DFT results

HSE06 gives a neutral O vacancy in Mg2HfO4 (space group I41/amd) (28-atom cell) an average outward breathing displacement of the defect's nearest neighbours of 0.042 Å and a largest displacement of a host atom of 0.083 Å.